Calculated properties

hexagonal TiAl in P6̄m2
functional: EAM (force field)
remark: without LO-TO splitting
ω_max(Γ): 278 cm^-1

trigonal Mg₃CdZn₂O₆ in P3m1
functional: GGA-PBE
remark: without LO-TO splitting
ω_max(Γ): 617 cm^-1

hexagonal LiPbGe in P6₃/mmc
functional: MACE-MPA-0 (machine-learned potential)
remark: without LO-TO splitting
ω_max(Γ): 247 cm^-1

tetragonal CdPbAs₂ in P4̄m2, at 2 GPa
functional: GGA-PBE
remark: without LO-TO splitting
ω_max(Γ): 198 cm^-1